First-principles data

Co (space group Fm-3m, No. 225), tensile loading in the [111] direction, uniaxial stress state by GGA-PBEsol (remark: past the first instability in PBEsol) -> magnetic moment (per 1-atom cell, at 12.5% tensile strain) 1.69 μB, magnetic moment (per 1-atom cell, at 15% tensile strain) 1.7 μB, magnetic moment (per 1-atom cell, at 17.5% tensile strain) 1.71 μB, magnetic moment (per 1-atom cell, at 20% tensile strain) 1.73 μB, magnetic moment (per 1-atom cell, at 22.5% tensile strain) 1.74 μB, magnetic moment (per 1-atom cell, at 25% tensile strain) 1.75 μB
AlN (space group P63mc, No. 186), ordered alloy with C on 1 of 8 Al sites, wz-Al7CN8, charge-neutral, SG Cm, stretched along [0001] under uniaxial stress conditions by r²SCAN (remark: the cell distorts with no load, and only one orientation of that was followed) -> magnetic moment (per 16-atom cell, at 0% tensile strain) 1 μB, magnetic moment (per 16-atom cell, at 1% tensile strain) 1 μB, magnetic moment (per 16-atom cell, at 2.5% tensile strain) 1 μB, magnetic moment (per 16-atom cell, at 5% tensile strain) 1 μB, magnetic moment (per 16-atom cell, at 7.5% tensile strain) 1 μB, magnetic moment (per 16-atom cell, at 10% tensile strain) 1 μB